First-principles data

[PET-MAD-S 1.6 (machine-learned potential)] NaF3 (space group R-3m): lowest Γ-point phonon frequency excluding acoustic modes (imaginary reported as negative) = 54.66 1/cm
[DFT-PBEsol] Y5Mg (space group P-6m2) (remark: without LO-TO splitting): top zone-centre optical mode = 198 1/cm